Calculated properties

R3m phase of InGaZnO4 with silicon impurities occupying 6.25% of the indium lattice sites (7.7×10²⁰ per cm³), Ga/Zn layer-ordered crystal, periodic neutral dopants, pristine r2SCAN cell, no SOC
functional: r2SCAN
remark: the same calculation in HSE06 missed its lab check
ΔEBM (pristine host, rigid-band model, equal electron density): 1.005 eV
electron optical mass (pristine host, rigid-band model, same carrier concentration): 0.391 m₀
unscreened intraband plasma energy ħω_p of the dopant-free host with the Fermi level rigidly shifted to the same electron density: 1.64 eV

ZnO (hexagonal, P63mc) with 6.25% I occupancy on the O site (2.6×10²¹ cm⁻³), neutral dopants in a periodic supercell, undoped r2SCAN lattice parameters, without SOC
functional: HSE06 on r2SCAN geometries
remark: this method missed its lab check
ΔEBM (pristine host, rigid-band model, equal electron density): 1.999 eV
electron optical mass (pristine host, rigid-band model, same carrier concentration): 0.550 m₀
unscreened intraband plasma energy ħω_p of the dopant-free host with the Fermi level rigidly shifted to the same electron density: 2.57 eV

carbon-doped InAs (F-43m) with a dopant concentration of 5.6×10²⁰ atoms/cm³ (3.12% of the arsenic replaced), neutral dopants in a periodic supercell, lattice constants fixed at the undoped r2SCAN+rVV10 values, without SOC
functional: r2SCAN
remark: the same calculation in HSE06 missed its lab check
Burstein–Moss shift ΔEBM (undoped host, rigid bands, same hole concentration): 0.396 eV
optical effective mass of the undoped host at the same hole concentration in the rigid-band approximation: 0.473 m₀
bare plasma energy for the same number of holes in the rigid bands of the undoped host: 1.27 eV

beryllium-doped GaAs (F-43m) with a dopant concentration of 6.9×10²⁰ atoms/cm³ (3.12% of the gallium replaced), neutral dopants in a periodic supercell, undoped r2SCAN lattice parameters, without SOC
functional: TASK on r2SCAN geometries
remark: the same calculation in HSE06 missed its lab check
Burstein–Moss shift ΔEBM (undoped host, rigid bands, same hole concentration): 0.421 eV
optical effective mass of the undoped host at the same hole concentration in the rigid-band approximation: 0.400 m₀
bare plasma energy for the same number of holes in the rigid bands of the undoped host: 1.54 eV

Ta-substituted beta-Ga2O3 (C2/m, Ga-site fraction 2.5%, dopant concentration 9.5×10²⁰ cm⁻³), periodic supercell, dopant charge state q = 0, site next to 6 O, undoped r2SCAN cell parameters, SOC not included
functional: r2SCAN
remark: the same calculation in HSE06 missed its lab check
ΔEBM (pristine host, rigid-band model, equal electron density): 1.048 eV
electron optical mass (pristine host, rigid-band model, same carrier concentration): 0.426 m₀
unscreened intraband plasma energy ħω_p of the dopant-free host with the Fermi level rigidly shifted to the same electron density: 1.76 eV

Fd-3m Ge with [Al_Ge] = 1.4×10²¹ cm⁻³ (3.12% of lattice sites), periodic neutral impurities, r2SCAN lattice of the undoped host, spin-orbit coupling neglected, conduction band minimum taken at the L point
functional: TASK on r2SCAN geometries
remark: the same calculation in HSE06 missed its lab check
doping-induced increase in optical bandgap: 0.952 eV
optical m* for p-type carriers: 0.302 m₀
intraband plasma frequency: 2.50 eV

InGaZnO4 in the R3m structure with 25% Ge occupancy of the Zn positions (dopant density 3.1×10²¹ cm⁻³), Ga/Zn layer-ordered crystal, periodic neutral dopants, pristine r2SCAN cell, no SOC
functional: HSE06 on r2SCAN geometries
remark: this method missed its lab check
ΔEBM (pristine host, rigid-band model, equal electron density): 2.753 eV
electron optical mass (pristine host, rigid-band model, same carrier concentration): 0.764 m₀
unscreened intraband plasma energy ħω_p of the dopant-free host with the Fermi level rigidly shifted to the same electron density: 3.33 eV

InGaZnO4 in the R3m structure with 25% Ta occupancy of the In positions (dopant density 3.1×10²¹ cm⁻³), Ga/Zn layer-ordered crystal, periodic neutral dopants, pristine r2SCAN cell, no SOC
functional: LAK on r2SCAN geometries
remark: the same calculation in HSE06 missed its lab check
ΔEBM (pristine host, rigid-band model, equal electron density): 1.960 eV
electron optical mass (pristine host, rigid-band model, same carrier concentration): 0.646 m₀
unscreened intraband plasma energy ħω_p of the dopant-free host with the Fermi level rigidly shifted to the same electron density: 2.56 eV

Ge (Fd-3m) with In on 1.85% of the Ge sites (8.1×10²⁰ cm⁻³), periodic array of neutral dopants, at the undoped r2SCAN lattice, no spin-orbit coupling, conduction band edge taken at L
functional: r2SCAN
remark: the same calculation in HSE06 missed its lab check
doping-induced increase in optical bandgap: 0.567 eV
optical m* for p-type carriers: 0.295 m₀
intraband plasma frequency: 1.95 eV

heavily silicon-doped InP (F-43m, 1.2×10²¹ dopant atoms/cm³ on 6.25% of the phosphorus sites), neutral dopants in a periodic supercell, lattice constants fixed at the undoped r2SCAN+rVV10 values, without SOC
functional: LAK on r2SCAN geometries
remark: the same calculation in HSE06 missed its lab check
Burstein–Moss shift ΔEBM (undoped host, rigid bands, same hole concentration): 0.461 eV
optical effective mass of the undoped host at the same hole concentration in the rigid-band approximation: 0.575 m₀
bare plasma energy for the same number of holes in the rigid bands of the undoped host: 1.71 eV

monoclinic β polymorph of Ga2O3 (C2/m) with Ga-site Zr doping (site fraction 8.33%, dopant density 3.2×10²¹/cm³), periodic supercell, dopant charge state q = 0, site next to 6 O, undoped r2SCAN cell parameters, SOC not included
functional: TASK on r2SCAN geometries
remark: the same calculation in HSE06 missed its lab check; dopant states pin the Fermi level, so the carrier count is an estimate
ΔEBM (pristine host, rigid-band model, equal electron density): 1.652 eV
electron optical mass (pristine host, rigid-band model, same carrier concentration): 0.561 m₀
unscreened intraband plasma energy ħω_p of the dopant-free host with the Fermi level rigidly shifted to the same electron density: 2.51 eV

heavily tin-doped InP (F-43m, 1.2×10²¹ dopant atoms/cm³ on 6.25% of the indium sites), neutral dopants in a periodic supercell, lattice constants fixed at the undoped r2SCAN+rVV10 values, without SOC
functional: r2SCAN
remark: the same calculation in HSE06 missed its lab check
ΔEBM (pristine host, rigid-band model, equal electron density): 1.125 eV
electron optical mass (pristine host, rigid-band model, same carrier concentration): 0.301 m₀
unscreened intraband plasma energy ħω_p of the dopant-free host with the Fermi level rigidly shifted to the same electron density: 2.37 eV